crystal  system  theory  remark  result
Pca2₁ HfO₂ with La on 6.25% and P on 6.25% of the cation sites  fully relaxed, one Hf₂₈La₂P₂O₆₄ SQS, lowest unconstrained polarization switching pathway found for 32 f.u.  HSE06 on r2SCAN+rVV10 geometries  the polar phase is strongly distorted  calculated band gap (at the transition state) 5.6 eV
NaCl-type MgO supercell (16 f.u.) with 2 Zr and 4 Li substituting for Mg  stress-free C2/m cell, most stable atomic arrangement found  PBEsol  not checked against measurements  calculated band gap 4.5 eV
AbC AbC-stacked SnSSe/HfSe₂ heterobilayer with SnSSe on top, ordered S-Sn-Se from the bottom  stacking order: bottom → top, anions: uppercase, in-plane lattices: strained to match  HSE06 on r2SCAN+rVV10 geometries  not checked against measurements  calculated band gap 0.9 eV
monolayer HfOF₂ in the NbOI₂ structure  relaxed from a polar initial structure  HSE06 on r2SCAN+rVV10 geometries  not checked against measurements; it has no polar well; another form is lower than the polar one  calculated band gap 5.3 eV
wurtzite Al0.75Sc0.25N with Zn on 4.17% of the cation sites and Zr on 4.17% of the cation sites  stress-free, one quasi-random Al32Sc12Zr2Zn2N48 cell  HSE06 on r2SCAN+rVV10 geometries  this method missed its lab check  calculated band gap (counting any defect levels) 3.9 eV
antipolar orthorhombic (Pbca) ZrO2 with La on 12.5% of the cation sites and W on 6.25% of the cation sites  stress-free, one quasi-random Zr26La4W2O64 cell  HSE06 on r2SCAN+rVV10 geometries  not checked against measurements  calculated band gap (counting any defect levels) 3.9 eV
monoclinic (P21/c) HfO2 with La on 12.5% of the cation sites and compensating vacancies on 3.12% of the O sites, with the dopants filling adjacent cation planes in turn, normal to the polar phase's a axis  stress-free, Hf28La4O62 cell  HSE06 on r2SCAN+rVV10 geometries  not checked against measurements  calculated band gap (counting any defect levels) 5.0 eV
layered hexagonal (held flat) AlN with Mg on 12.5% of the cation sites and Zr on 12.5% of the cation sites, with the dopants filling whole columns along c  fully relaxed Al₃₆Mg₆Zr₆N₄₈ supercell  LDA  the same calculation in HSE06 missed its lab check  calculated band gap (counting any defect levels) 1.9 eV
non-polar orthorhombic (Pbcn) HfO2 with Gd on 6.25% of the cation sites and compensating vacancies on 1.56% of the O sites  clamped to the polar phase's (001) plane at -2% biaxial strain, in its own lowest orientation, one quasi-random Hf30Gd2O63 cell  HSE06 on r2SCAN+rVV10 geometries  not checked against measurements; 4f levels left out  calculated band gap (counting any defect levels) 4.9 eV
CuInP₂S₆-type monolayer of CuGaP₂S₆  polar-start relaxation, P pointing up  HSE06 on r2SCAN+rVV10 geometries  not checked against measurements; another form is lower than the polar one  calculated band gap 2.7 eV
NaCl-type Al₀.₇₅Sc₀.₂₅N with silicon substituting for 2.08% of the cations and carbon for 2.08% of the anions  cell and ions relaxed to zero stress, single Al₃₅Sc₁₂SiCN₄₇ SQS cell  r2SCAN+rVV10  the same calculation in HSE06 missed its lab check  calculated band gap (counting any defect levels) 2.1 eV
two-layer PtSSe on PtS₂ heterostructure in the AbC BaC stacking, with Se-Pt-S sequence from the bottom in the top layer  stacking order: bottom → top, anions: uppercase, in-plane lattices: strained to match  HSE06 on r2SCAN+rVV10 geometries  not checked against measurements  calculated band gap 1.7 eV
rock salt ZnO with Na on 8.33% of the cation sites and In on 8.33% of the cation sites  stress-free, one quasi-random Zn40Na4In4O48 cell  r²SCAN  the same calculation in HSE06 missed its lab check  calculated band gap (counting any defect levels) 1.5 eV
12.5 cat% Y-doped t-HfO₂ (P42/nmc) with charge-compensating vacancies on 3.12% of the oxygen sites and dopants filling, one after another, neighboring cation layers normal to the polar-phase b axis  fully relaxed Hf₂₈Y₄O₆₂ supercell  HSE06 on r2SCAN+rVV10 geometries  not checked against measurements; the tetragonal cell is distorted, and is tetragonal only on average  calculated band gap (counting any defect levels) 6.0 eV
antipolar o-Hf₀.₂₅Zr₀.₇₅O₂ (Pbca) with 6.25% Ga cation substitution compensated by 1.56% vacancies on the O sublattice  cell and ions relaxed to zero stress, single Zr₂₃Hf₇Ga₂O₆₃ SQS cell  r2SCAN+rVV10  not checked against measurements  calculated band gap (counting any defect levels) 4.1 eV
monolayer NbOCl₂ in the NbOI₂ structure  ε_biaxial = -2%, optimised from a polar initial guess  HSE06 on r2SCAN+rVV10 geometries  not checked against measurements; it has no polar well  calculated band gap 1.8 eV